Computed values

Q: What does ωB97M-V//PBE0-D3(BJ) give for the gas-phase reaction cyclo[C(CH2CH3)(SiH3)CHCHCHCH] → cyclo[C(SiH3)CHCHCHCH] + C2H5?
A: The reaction enthalpy at 298 K is 297.0 kJ mol⁻¹.

Q: What does RPBE give for A15 Mo3Al (remark: not checked against measurements)?
A: The ρ₀λ product (constant mean free path approximation) is 14.6 ×10⁻¹⁶ Ω m².

Q: What does RPBE//rev-vdW-DF2 give for the OH adsorbate layer on the Si termination of hexagonal MoSi2(10-11) (A = 1.07 nm²) (remark: not checked against measurements)?
A: The mean formation energy per adsorbate at 0.9 per nm², against H2O(g) and H2(g) is -0.69 eV and the mean formation energy per adsorbate at 9.4 per nm², against H2O(g) and H2(g) is -0.65 eV.

Task: estimate the r2SCAN on HSE06 geometries result for an O–Ga defect pair (O(i)–Ga(Zn)) in IGZO in P2/m, #10 (Ga and Zn ordered in rows, charge 0, spin 1/2, about C1 symmetry, nucleus: Ga with 5 O at 1.82 to 2.25 Å, 4.21 Å from the atom with the most spin) (remark: this charge is never the stable one).
Answer: nuclear quadrupole coupling constant (NQCC) of gallium-69 18.8 MHz and spin density integrated over the atom's Voronoi cell 0.004 electrons